Computed values

Mg2LaY2(001) in Cmcm, orthorhombic, t_film = 11.0 Å by DFT-PBEsol → surface energy σ 1.0 J m⁻²
Tl4InI5(010) in Immm, orthorhombic, t_film = 10.3 Å by DFT-r2SCAN → surface energy σ 0.1 J m⁻²
PtTe5 in Cmmm, (100) surface, 8.2 Å film by DFT-r2SCAN → surface energy σ 0.6 J m⁻²
Nb2MoZn(110) in P4/mmm, tetragonal, t_film = 9.2 Å by DFT-r2SCAN → surface energy σ 2.3 J m⁻²
BaInSb(100) in Pnma, orthorhombic, t_film = 8.2 Å by r2SCAN+D3(BJ)-ATM → surface energy σ 0.8 J m⁻²
CoPt2Cu in R3m, (11-20) surface, 6.7 Å film by DFT-PBEsol → surface energy σ 2.3 J m⁻²
disodium peroxide(110) in Cmce, orthorhombic, t_film = 8.6 Å by DFT-HSE06 → surface energy σ 0.6 J m⁻²
BaSrPdAl in R3m, (11-20) surface, 6.6 Å film by DFT-r2SCAN → surface energy σ 0.6 J m⁻²
AuGa(10-10) in P6_3/mmc, hexagonal, t_film = 10.0 Å by r2SCAN+SOC (remark: doubtful: it includes the strain energy of another functional's geometry) → surface energy σ 0.8 J m⁻²
ZnAlSbTe in R3m, (11-20) surface, 4.3 Å film by TM (remark: doubtful: it includes the strain energy of another functional's geometry) → surface energy σ 0.4 J m⁻²
D024 TiPt3(0001), t_film = 15.7 Å by r2SCAN+D3(BJ)-ATM+SOC → surface energy σ 2.2 J m⁻²
AuAg4In(100) in Cmmm, orthorhombic, t_film = 8.2 Å by DFT (LDA) (remark: doubtful: it includes the strain energy of another functional's geometry) → surface energy σ 1.2 J m⁻²